crystal & space group & case & functional & result \\
\hline
W$_{2}$SO$_{9}$ & Cmmm, #65 & at 1.5 gigapascals & DFT-PBE & longest distance from O to its first shell of neighbours 1.915 Å; change in volume -0.835 % \\
Al$_{2}$SnO$_{5}$ & P$\bar{1}$, #2 & (001)-plane biaxial strain: +1.6% & DFT-PBE & longest distance from O to its first shell of neighbours 2.050 Å; strain normal to the (001) plane -1.344 % \\
NbRuO$_{4}$ & Cmmm, #65 & (010)-plane biaxial strain: +0.5% & DFT-r2SCAN & longest distance from O to its first shell of neighbours 2.030 Å; strain normal to the (010) plane -0.230 % \\
MgZnO$_{2}$ & C2/m, #12 & under uniaxial strain of -3.6% in the [100] direction & DFT-PBEsol & longest distance from O to its first shell of neighbours 2.156 Å; mean transverse strain 0.943 % \\
LiFeP$_{2}$O$_{7}$ & P2$_{1}$, #4 & (001)-plane biaxial strain: +1.5% & DFT-PBEsol & longest distance from O to its first shell of neighbours 1.616 Å; strain normal to the (001) plane -0.881 % \\
Ba$_{2}$Hf$_{2}$O$_{5}$S & Pmmm, #47 & at 9 gigapascals & DFT-PBE & longest distance from O to its first shell of neighbours 2.322 Å; change in volume -5.960 % \\
Hg2SO4 & P2/c & -1% biaxial strain in the (001) plane & r2SCAN+D3(BJ) & longest distance from O to its first shell of neighbours 1.508 Å; strain normal to the (001) plane 1.271 % \\
MgBi$_{2}$O$_{5}$ & Cmcm, #63 & at 6 gigapascals & DFT-PBEsol & longest distance from O to its first shell of neighbours 2.464 Å; change in volume -5.275 % \\
Ga3AsP2O12 & C2 & -0.8% biaxial strain in the (100) plane & DFT-r2SCAN & longest distance from O to its first shell of neighbours 1.832 Å; strain normal to the (100) plane 0.692 % \\
SiO$_{2}$ & C2, #5 & (001)-plane biaxial strain: -2% & DFT-PBE & longest distance from O to its first shell of neighbours 1.647 Å; strain normal to the (001) plane 1.509 % \\
HfZrO$_{4}$ & Pc, #7 & (001)-plane biaxial strain: -1.5% & DFT-PBEsol & longest distance from O to its first shell of neighbours 2.231 Å; strain normal to the (001) plane 1.042 % \\
Si$_{2}$N$_{2}$O & Cmc2$_{1}$, #36 & (010)-plane biaxial strain: +3.6% & DFT-PBEsol & longest distance from O to its first shell of neighbours 1.655 Å; strain normal to the (010) plane -1.841 % \\
CaIrO$_{3}$ & Cmcm, #63 & (001)-plane biaxial strain: +1.6% & DFT-PBEsol & longest distance from O to its first shell of neighbours 2.050 Å; strain normal to the (001) plane -0.922 % \\
β-Y$_{2}$Si$_{2}$O$_{7}$ & C2/m, #12 & under uniaxial strain of +2% in the [001] direction & DFT-r2SCAN & longest distance from O to its first shell of neighbours 1.637 Å; mean transverse strain -0.662 % \\
ZnTiWO$_{6}$ & Cm, #8 & under uniaxial strain of -1% in the [100] direction & DFT (LDA) & longest distance from O to its first shell of neighbours 2.148 Å; mean transverse strain 0.316 % \\
PbSrHfSnO6 & Pmmm & at 3 GPa & DFT-PBE & longest distance from O to its first shell of neighbours 2.065 Å; change in volume -1.855 % \\
SrHfTa$_{2}$O$_{8}$ & Cm, #8 & (001)-plane biaxial strain: -1.5% & DFT-PBEsol & longest distance from O to its first shell of neighbours 2.094 Å; strain normal to the (001) plane 0.135 % \\
HfZr$_{2}$NbO$_{8}$ & Pmm2, #25 & (001)-plane biaxial strain: +3.6% & DFT-PBE & longest distance from O to its first shell of neighbours 2.111 Å; strain normal to the (001) plane -1.309 % \\
HfWO$_{5}$ & Pm, #6 & (001)-plane biaxial strain: -2% & DFT-PBEsol & longest distance from O to its first shell of neighbours 2.118 Å; strain normal to the (001) plane 0.951 % \\
Y$_{2}$GeSiO$_{7}$ & Cm, #8 & (001)-plane biaxial strain: -1% & DFT-PBEsol & longest distance from O to its first shell of neighbours 1.753 Å; strain normal to the (001) plane 1.129 % \\
SrCaCo$_{2}$O$_{5}$ & Pmmm, #47 & (001)-plane biaxial strain: -2.4% & DFT-PBEsol & longest distance from O to its first shell of neighbours 1.994 Å; strain normal to the (001) plane 1.694 % \\
TiO$_{2}$ & Pnma, #62 & (010)-plane biaxial strain: +3% & DFT-PBEsol & longest distance from O to its first shell of neighbours 2.049 Å; strain normal to the (010) plane -2.360 % \\
Mg2Zn3O5 & Imm2 & +1% uniaxial strain along [100] & DFT-PBEsol & longest distance from O to its first shell of neighbours 1.986 Å; mean transverse strain -0.368 % \\
Sn$_{2}$ZrTiO$_{6}$ & Pmm2, #25 & under uniaxial strain of +3% in the [010] direction & DFT-r2SCAN & longest distance from O to its first shell of neighbours 2.168 Å; mean transverse strain -1.203 % \\